Calculations on ZnCd2HgSe4 (I-42m) with r²SCAN+rVV10 yield an E_form of -0.62 eV atom⁻¹.
Calculations on Be2Ti5B8 (P2/m) with r2SCAN yield a volume of 8.9 A^3/atom.